DD-r2SCAN run on monoclinic HfO2, complex of substitutional Ca on the Hf site and interstitial F, net spin moment: 0 μB for charge -1, 1 μB for charge -2 (remark: the same atoms are lower as another defect; a lower electronic state was found; it has rearranged away from the named sites; one charge is never the lowest (negative U); the host also self-traps holes; such barriers missed their lab check, and real ones can be far lower) finished: classical hole trapping barrier from configuration-coordinate potential energy curves, defect charge -2 before capture = 0.00 eV
HISS run on β-N4Si3 in P63/m, complex of substitutional C on the Si site and a N vacancy, 3-coordinate N site, mean N–Si bond length 1.73 Å, spin-only moments 1 μB (charge +2) and 0 μB (charge +1) (remark: one charge is never the lowest (negative U); from an extrapolated curve; such barriers missed their lab check, and real ones can be far lower) finished: classical electron capture barrier at charge +2 from the configuration coordinate diagram = 2.41 eV
HSE run on monoclinic Ga2O3, complex of substitutional S on the O site and an O vacancy, 3-fold Ga-coordinated O site (mean distance 1.91 Å) and 3-fold Ga-coordinated O site (mean distance 1.87 Å), total magnetic moment 1 μB for q = +1 and 0 μB for q = 0, metastable configuration for q = +1 (remark: one charge is never the lowest (negative U); the host also self-traps holes; such barriers missed their lab check, and real ones can be far lower) finished: classical hole trapping barrier from configuration-coordinate potential energy curves, defect charge 0 before capture = 0.29 eV, Marcus-theory energy barrier to hole capture, initial charge 0 = 0.13 eV
DD-r2SCAN run on diamond cubic Si in Fd-3m, Se on Si's site next to interstitial Cl, net spin 0 μB at charge +1 and 1 μB at charge 0 (remark: it has rearranged away from the named sites; from an extrapolated curve; such barriers missed their lab check, and real ones can be far lower) finished: classical electron capture barrier at charge +1 from the configuration coordinate diagram = 0.20 eV
HISS run on monoclinic O2Zr in P21/c, interstitial C, spin-polarized, total moment 1 μB at charge state -1 and 0 μB at charge state -2, not the lowest-energy structure but a metastable one at charge state -2 (remark: one charge is never the lowest (negative U); such barriers missed their lab check, and real ones can be far lower) finished: classical electron capture barrier at charge -1 from the configuration coordinate diagram = 0.05 eV, Marcus activation energy for electron capture by the defect in charge state -1 = 0.05 eV
HISS run on β-CSi, substitutional B on the C site, net spin moment: 1 μB for charge 0, 0 μB for charge -1 (remark: such barriers missed their lab check, and real ones can be far lower) finished: classical electron capture barrier at charge 0 from the configuration coordinate diagram = 0.71 eV, Marcus activation energy for electron capture by the defect in charge state 0 = 0.93 eV, Marcus-theory energy barrier to hole capture, initial charge -1 = 0.08 eV
HSE run on alpha-Al2O3, substitutional Te on the O site, net spin moment: 1 μB for charge +1, 0 μB for charge 0 (remark: from an extrapolated curve; such barriers missed their lab check, and real ones can be far lower) finished: classical hole trapping barrier from configuration-coordinate potential energy curves, defect charge 0 before capture = 1.51 eV
HISS run on rutile (O2Ti), O vacancy, net spin moment: 1 μB for charge +1, 2 μB for charge 0 (remark: depends on the cell's size; from an extrapolated curve; such barriers missed their lab check, and real ones can be far lower) finished: classical electron capture barrier at charge +1 from the configuration coordinate diagram = 0.03 eV, Marcus activation energy for electron capture by the defect in charge state +1 = 0.03 eV
HISS run on HfO4Zr in Pc, substitutional Al on the Hf site, net spin moment: 1 μB for charge 0, 0 μB for charge -1 (remark: the same atoms are lower as another defect; such barriers missed their lab check, and real ones can be far lower) finished: classical electron capture barrier at charge 0 from the configuration coordinate diagram = 2.00 eV, Marcus activation energy for electron capture by the defect in charge state 0 = 1.68 eV